Ga4Sn (space group C2/m) by r²SCAN => elastic constant C44 15.5 GPa, elastic constant C55 12.8 GPa, elastic constant C66 12.2 GPa, elastic constant C15 -3.5 GPa, elastic constant C25 -8.5 GPa, elastic constant C35 -3.4 GPa
ScRh2Zn (space group P4/mmm) by r²SCAN => elastic constant C11 250 GPa, elastic constant C12 117 GPa, elastic constant C13 138 GPa, elastic constant C33 231 GPa, elastic constant C44 80.8 GPa, elastic constant C66 74.7 GPa
MgCoSiO4 (space group Pnma) by r2SCAN+U => elastic constant C44 73.3 GPa, elastic constant C55 70.0 GPa, elastic constant C66 52.3 GPa
SrAl4O7 (space group C2/c) by r²SCAN => elastic constant C11 184 GPa, elastic constant C12 71.9 GPa, elastic constant C13 73.4 GPa, elastic constant C22 203 GPa, elastic constant C23 64.4 GPa, elastic constant C33 218 GPa